## KLiLaTe<sub>4</sub> in P4/nmm
r2SCAN+rVV10 results
band centre from the Fermi level (filled shells, Te 5s): -10.64 eV
electrons per atom (filled shells, Te 5p): 4.5
band centre from the Fermi level (filled shells, Te 5p): -2.18 eV